Simulation summary

r²SCAN+rVV10//rev-vdW-DF2 gives the reaction Rh(EtCp)(CO)2* → Rh(cyclo[C(CHCH3)CHCHCHCH])(CO)2* + H* on Rh(111) (remark: this method puts whole depositions too far uphill; a ligand is bound by another atom than usual; the slab's lower magnetic state isn't used) a reaction energy with each species adsorbed separately of -1.08 eV. PBEsol ΔSCF on r²SCAN+rVV10 geometries gives a Si atom (in ClSi; bonded to Cl, and to O and 2 Ir of the surface) of reacted SiH3Cl (split into ClSi (on Ir and O), 2 × H (on Ir) and OH (with O from the slab, with no bond to the surface)) on O-covered Ir(111) (0.25 ML, fcc sites, 2×2) (coverage = 0.98/nm2) (remark: its lab check passed, but had no case like this; other products may be lower) a Si 2p3/2 binding energy (referenced to the Fermi level, calibrated to one measured line) of 100.93 eV. transition-state theory on r²SCAN+rVV10 gives the reaction C=C + HF → C(F)-CH of one molecule with one C=C bond in hydrogenated amorphous carbon (a-C:H) with 36% H (modelled as C96H54) (at one 1.35 Å bond picked as typical, with the attacked C bonded to 3 C, and the double bond's other C to 1 H and 2 C at angles of 120° and 124° to the bond) (remark: not checked against measurements; the glass is a bond-switching model; no tunnelling or back reaction) a log10 prefactor (s⁻¹, incl. ZPE term, 900 °C) of 12.0. r²SCAN+rVV10 gives tricarbonyl(trimethylenemethane)ruthenium adsorbed on a full inhibitor layer of butanethiol (bound by BuSH + OH* → C4H9S* + H2O; 3.8 per nm²), less one molecule per cell, on disordered RuO2 layer on Ru(0001), with 3.8 OH per nm² (a model of ruthenium's native oxide) (surface cell area 1.57 nm²) (remark: not checked against measurements; its electronic state is in doubt; one patch of a glass that a learned potential made; the reference layer relaxed to a lower form) a molecular ΔE_ads (negative for binding) of -0.59 eV. a mean-field microkinetic model on optB88-vdW//rev-vdW-DF2 (worse than guessing on published processes) predicts that thermal ALD of Mo on Mo(110) using sequential pulses of Cp2MoH2, O2 and NH3 (doses: 10 Pa for 2 s then 100 Pa for 10 s then 100 Pa for 10 s, with 5 s purges) (remark: this model missed its lab check; the model has no sink for the precursor's carbon, so any that stays limits growth; saturation is unsure, as dense layers rebuild the surface; self-limited growth, with solid MoO2 favoured) has a net GPC (Mo, 200 °C) of 1.6 atoms/nm² and a net GPC (Mo, 300 °C) of 1.6 atoms/nm². LDA on r²SCAN+rVV10 geometries gives a free-standing (100) film of 8 cation layers cut from tetragonal (P42/nmc) Hf0.5Zr0.5O2 (indexed on a 3.6 × 3.6 × 5.2 Å cell, Hf and Zr in alternate planes, with 3 × (O replaced by NH) on each face per 37 Å² cell) (remark: not checked against measurements; it may have no barrier to the lower form; rough, as the bare film leaves this phase; only metastable) an E_sub per O replaced by NH (referenced to the clean slab, NH3 consumed, H2O formed, negative if favored) of 1.056 eV. HISS gives interstitial hydrogen in amorphous indium gallium zinc oxide (In:Ga:Zn = 1:3:6) (site-averaged) (remark: a learned potential made the glass; not checked against measurements) a smallest single-jump barrier for the proton to move to another O, charge +1 of 0.80 eV. HSE06 on r²SCAN geometries gives an O atom (bonded to 2 Ga and 1 Zn; 3.91 Å from the defect) at interstitial H (charge +1; as a hydroxyl; nearest metals Zn at 2.5 Å, In at 2.7 Å, Ga at 3.2 Å, Ga at 3.4 Å and Zn at 3.5 Å) in InGaZnO4 in a low-density amorphous state at 5.24 g/cm³ (remark: such values missed their lab check; a learned potential made the glass) a nuclear quadrupole coupling constant C_Q of ¹⁷O of 6.21 MHz. scalar-relativistic CCSD(T) gives the B + Co system (two neutral atoms in free space) (head-on impact, CM-frame energies, lowest electronic state obtained) (remark: not checked against measurements) a closest-approach distance at 1000 eV of 0.3148 Å and a closest-approach distance at 3000 eV of 0.1939 Å. ωB97X-D3(BJ) gives an intermediate of the gas-phase reaction Ru(C2H5)Cp(CO)2 + SiCl(OSiH3)3 → RuCpCl(CO)2 + Si(OSiH3)3(CH2CH3) (singlet, whose only reacting bonds are the old Ru-C and the new Si-C; second reactant: a molecular model of a chloride; surface modeled: silica) a d(Si–C) for the bond formed by the reaction of 1.89 Å and a Mayer bond order for the silicon–carbon bond established in the course of the reaction of 0.99. r²SCAN predicts that SnO2 (P42/mnm) doped on the Sn site at an atomic ratio W/(W + Sn) = 3.12% (8.6×10²⁰ cm⁻³) (without spin-orbit coupling, periodic arrangement of neutral dopant atoms, undoped bulk r2SCAN cell dimensions) (remark: not checked against measurements) has a theoretical mean energy of the majority-spin in-gap impurity band above the valence band maximum of 1.57 eV, a theoretical low-energy edge of the spin-majority impurity band (IB) in the forbidden gap, measured from the VB top of 1.55 eV, a theoretical in-gap impurity band (IB) upper edge for majority spin (VBM = 0) of 1.59 eV, a filling fraction of the dopant-induced majority-spin band in the gap of 100 %, a W site-projected character of the majority-spin impurity band (IB) within the bandgap of 70 % and a degree of localisation of the majority-spin in-gap impurity band on the atoms neighbouring W of 8 %. r²SCAN gives diffusion of the pair of substitutional Al and a vacancy on Ti sites along the Σ13 (510)[001] symmetric tilt grain boundary in rock-salt TiN (remark: not checked against measurements) a segregation energy referenced to the identical defect in bulk TiN (negative values favor segregation) of -0.59 eV.